Simulation summary

crystal & symmetry & system & method & remark & result \\
\hline
2H-AlN & - & C atom occupying a N lattice site neighboring a C atom occupying a N lattice site (C_N–C_N), charge 0, atom: Al with 2 N at 1.85 Å and 2 C at 1.94 to 1.97 Å, 1.9 Å from the defect & r²SCAN ΔSCF & such values missed their lab check, which had only other elements & Al 2p XPS chemical shift relative to the defect-free host -0.56 eV; initial-state contribution to the Al 2p core-level shift relative to the perfect crystal -0.24 eV; final-state contribution to the Al 2p core-level shift relative to the perfect crystal -0.32 eV \\
Al2O3-covered 4H-SiC(0001) & - & Al atom (bonded to 2 O at 1.77 to 1.79 Å, 1 C at 1.97 Å and 1 Al at 2.59 Å; 2.0 Å from the defect's centre; 1.1 Å into the amorphous Al2O3 from the interface at the C face (000-1) of 4H-SiC) at an O vacancy (charge -1; spin moment 1 μB; 1.8 Å into the amorphous Al2O3 from the interface at the C face (000-1) of 4H-SiC) in a stack & PBEsol ΔSCF on HSE06 geometries & atoms' shifts narrowly missed their lab check; one small model of the interface; the mean of any spin-split line; the frozen core made Al's shifts 12% off in test molecules & Al 2p core-level shift with respect to the mean binding energy in the interior of a-Al2O3 without the defect -1.89 eV \\
slab of Al0.25Ga0.75N with Si3N4-covered polar faces & - & Al atom (bonded to 4 N at 1.85 to 1.95 Å; 4.3 Å from the defect's centre; 1.3 Å into the Al0.25Ga0.75N from the interface at the N face (000-1) of Al0.25Ga0.75N) at interstitial H (charge +1; 5.1 Å into the Al0.25Ga0.75N from the interface at the N face (000-1) of Al0.25Ga0.75N) in a stack & HSE06 ΔSCF & atoms' shifts narrowly missed their lab check; one small model of the interface; the frozen core made Al's shifts 12% off in test molecules & ΔBE(Al 2p) vs. the interior average of defect-free Al0.25Ga0.75N 0.84 eV \\
amorphous Al2O3 on amorphous InGaZnO4 & - & Al atom (bonded to 3 O at 1.75 to 1.77 Å and 1 N at 1.88 Å; bonded to the added N; 1.8 Å into the amorphous Al2O3 from the interface) at an O vacancy with 2 N in place of 2 O beside it (charge +3; spin moment 1 μB; 0.5 Å into the amorphous Al2O3 from the interface) in a stack & PBEsol ΔSCF on HSE06 geometries & atoms' shifts narrowly missed their lab check; one small model of the interface; the mean of any spin-split line; includes a wider rearrangement of the stack; an unsure alignment; atoms move off their sites; the frozen core made Al's shifts 12% off in test molecules & defect-induced shift in the Al 2p binding energy of the same atom 0.51 eV \\
Al2O3/Al0.25Ga0.75N(0001) stack & - & Al atom (bonded to 1 O at 1.81 Å and 3 N at 1.89 to 1.91 Å; bonded to the added O; 1.7 Å into the Al0.25Ga0.75N from the interface at the N face (000-1) of Al0.25Ga0.75N) at an N dangling bond (backed by two Ga and one Al) with O in place of the N (charge 0; 1.2 Å into the Al0.25Ga0.75N from the interface at the N face (000-1) of Al0.25Ga0.75N) in a stack & HSE06 ΔSCF & atoms' shifts narrowly missed their lab check; one small model of the interface; the glass has partly ordered; the frozen core made Al's shifts 12% off in test molecules & ΔBE(Al 2p) vs. the interior average of defect-free Al0.25Ga0.75N 0.42 eV \\
amorphous Al2O3 with an amorphous ZrO2 overlayer & - & Al atom (bonded to 4 O at 1.76 to 1.95 Å and 1 Zr at 3.20 Å; 1.8 Å from the defect's centre; 1.0 Å into the amorphous Al2O3 from the interface) at an O vacancy (charge +1; spin moment 1 μB; 0.5 Å into the amorphous Al2O3 from the interface) in a stack & PBEsol ΔSCF on HSE06 geometries & atoms' shifts narrowly missed their lab check; one small model of the interface; the mean of any spin-split line; includes a move of the unpaired electrons, which photoemission may not show; the frozen core made Al's shifts 12% off in test molecules & defect-induced shift in the Al 2p binding energy of the same atom -0.39 eV \\
amorphous Al2O3 with an amorphous HfO2 overlayer & - & Al atom (bonded to 5 O at 1.71 to 2.10 Å; 3.3 Å from the defect's centre; 0.9 Å into the amorphous Al2O3 from the interface) at an O vacancy with added F (charge +1; 0.1 Å into the amorphous Al2O3 from the interface) in a stack & PBEsol ΔSCF on HSE06 geometries & atoms' shifts narrowly missed their lab check; one small model of the interface; includes a wider rearrangement of the stack; atoms move off their sites; the frozen core made Al's shifts 12% off in test molecules & defect-induced shift in the Al 2p binding energy of the same atom 0.04 eV; Al 2p binding-energy shift excluding final-state screening, vs. the same atom with no defect 0.04 eV; final-state (screening) contribution to the Al 2p binding energy shift relative to the same atom in the defect-free structure 0.00 eV \\
ZrHfO4 & Pc & Al atom occupying a Zr lattice site neighboring an Y atom occupying a Zr lattice site (Al_Zr–Y_Zr), polar orthorhombic phase, Hf and Zr in alternate (001) planes, charge 0, atom: Al with 6 O at 1.84 to 2.17 Å, part of the defect & r²SCAN ΔSCF & such values missed their lab check, which had only other elements & Al 2p BE shift referenced to the aluminum-on-hafnium defect with charge -1 0.29 eV; initial-state term of ΔE_B(Al 2p) (reference: Al on the Hf site, defect charge -1) 0.20 eV; core-hole screening contribution to the Al 2p binding-energy shift with respect to substitutional Al_Hf with charge -1 0.09 eV \\
amorphous Al2O3 film with W(110) top and bottom electrodes and 6.2 × 10¹⁴ cm⁻² of extra oxygen & - & Al atom (bonded to 6 O at 1.76 to 2.17 Å; bonded to the added O; 3.6 Å into the amorphous Al2O3 from the electrode's outer plane) at interstitial O (1.4 Å outside the electrode's outer plane) in a stack & PBEsol ΔSCF on r²SCAN geometries & atoms' shifts narrowly missed their lab check; one small model of the interface; the stack has a lower, rebuilt form; the shift's zero is unsure by a few tenths of an eV; the frozen core made Al's shifts 12% off in test molecules & ΔE_B(Al 2p) relative to the mean E_B 3 to 5.5 Å from the metal in amorphous Al2O3 without the defect -0.22 eV; initial-state binding-energy shift ΔE_init of Al 2p w.r.t. the site average in pristine a-Al2O3 at a distance of 3 to 5.5 Å from the metal -0.32 eV; Al 2p ΔBE, final-state part (ref. mean line 3–5.5 Å from the metal in defect-free a-Al2O3) 0.10 eV \\
Al2O3/GaN(0001) stack & - & Al atom (bonded to 5 O at 1.81 to 1.98 Å; 2.3 Å from the defect's centre; 2.2 Å into the amorphous Al2O3 from the interface at the Ga face (0001) of GaN) at an O vacancy (charge +2; 1.1 Å into the amorphous Al2O3 from the interface at the Ga face (0001) of GaN) in a stack & PBEsol ΔSCF on HSE06 geometries & atoms' shifts narrowly missed their lab check; one small model of the interface; the glass has partly ordered; includes a wider rearrangement of the stack; the frozen core made Al's shifts 12% off in test molecules & Al 2p core-level shift with respect to the mean binding energy in the interior of a-Al2O3 without the defect 0.62 eV; Al 2p ΔBE (initial-state part, ref. mean BE inside a-Al2O3 without the defect) 0.79 eV; final-state term in ΔE_B(Al 2p), taking the interior mean of the defect-free amorphous Al2O3 as zero -0.17 eV \\
Al2O3-on-silicon system with (001) substrate orientation & - & Al atom (bonded to 4 O at 1.72 to 1.90 Å; 3.2 Å from the defect's centre; 5.9 Å into the amorphous Al2O3 from the other interface) at an O vacancy (charge +2; 6.7 Å into the amorphous Al2O3 from the interface) in a stack & PBEsol ΔSCF on HSE06 geometries & atoms' shifts narrowly missed their lab check; one small model of the interface; includes a wider rearrangement of the stack; atoms move off their sites; a final state kept from drawing electrons into an empty level; the frozen core made Al's shifts 12% off in test molecules & Al 2p core-level shift with respect to the mean binding energy in the interior of a-Al2O3 without the defect 0.80 eV; Al 2p ΔBE (initial-state part, ref. mean BE inside a-Al2O3 without the defect) 0.85 eV; final-state term in ΔE_B(Al 2p), taking the interior mean of the defect-free amorphous Al2O3 as zero -0.05 eV \\
Ti3AlC(001)/a-HfO2/Ti3AlC(001) stack & - & Al atom (bonded to 1 O at 1.90 Å and 7 Ti at 2.61 to 3.11 Å; 3.2 Å from the defect's centre; in the electrode's outer plane) at Al on Hf's site (2.9 Å into the amorphous HfO2 from the electrode's outer plane) in a stack & r²SCAN ΔSCF & atoms' shifts narrowly missed their lab check; one small model of the interface; includes a wider rearrangement of the stack; the stack's own moments are left out; the frozen core made Al's shifts 12% off in test molecules & Al 2p CLS vs. the average BE in the defect-free electrode interior 0.37 eV \\